First-principles data

When monoclinic niobium tin carbide (Nb2SnC) in #12 is calculated with r2SCAN, the Nb-site Vzz is 1.33 ×10²¹ V/m², the EFG asymmetry parameter η at the Nb site is 0.15, the Nb NQCC (absolute value) is 10.3 MHz, the highest Nb NQR frequency is 1.71 MHz, the Sn-site Vzz is -29.1 ×10²¹ V/m² and the EFG asymmetry parameter η at the Sn site is 0.45.
We ran r2SCAN on monoclinic Rb2TiSi6O15 in #9 and found that its Ti-site Vzz is 0.77 ×10²¹ V/m², its EFG asymmetry parameter η at the Ti site is 0.34, its Ti NQCC (absolute value) is 4.58 MHz and its highest Ti NQR frequency is 0.970 MHz.
When AgNiAlF6 in P-31c is calculated with r2SCAN+U, the Al-site Vzz is 0.30 ×10²¹ V/m², the EFG asymmetry parameter η at the Al site is 0.00, the Al NQCC (absolute value) is 1.06 MHz, the highest Al NQR frequency is 0.318 MHz, the F-site Vzz is -7.09 ×10²¹ V/m² and the EFG asymmetry parameter η at the F site is 0.48.
When monoclinic Sr2SnGeN in #11 is calculated with r2SCAN+rVV10, the N-site Vzz is 3.52 ×10²¹ V/m², the EFG asymmetry parameter η at the N site is 0.40, the N NQCC (absolute value) is 1.74 MHz and the highest N NQR frequency is 1.48 MHz.
When tetragonal CaPt2Ga2 in #129 is calculated with r2SCAN, the Ca-site Vzz is 1.40 ×10²¹ V/m², the EFG asymmetry parameter η at the Ca site is 0.00, the Ca NQCC (absolute value) is 1.39 MHz and the highest Ca NQR frequency is 0.297 MHz.
When NaAgMnBr6 in P312 is calculated with r2SCAN+U+rVV10, the Mn-site Vzz is 0.23 ×10²¹ V/m², the EFG asymmetry parameter η at the Mn site is 0.00, the Mn NQCC (absolute value) is 1.81 MHz, the highest Mn NQR frequency is 0.542 MHz, the Br-site Vzz is 29.4 ×10²¹ V/m² and the EFG asymmetry parameter η at the Br site is 0.92.
When orthorhombic RbAg2VS4 in #40 is calculated with r2SCAN+rVV10, the Rb-site Vzz is -2.84 ×10²¹ V/m², the EFG asymmetry parameter η at the Rb site is 0.57, the Rb NQCC (absolute value) is 9.17 MHz, the highest Rb NQR frequency is 4.82 MHz, the V-site Vzz is -1.42 ×10²¹ V/m² and the EFG asymmetry parameter η at the V site is 0.66.
When monoclinic PoS2 in #12 is calculated with r2SCAN+rVV10, the Po-site Vzz is -263 ×10²¹ V/m², the EFG asymmetry parameter η at the Po site is 0.04, the S-site Vzz is 18.5 ×10²¹ V/m², the EFG asymmetry parameter η at the S site is 0.13, the S NQCC (absolute value) is 31.1 MHz and the highest S NQR frequency is 15.6 MHz.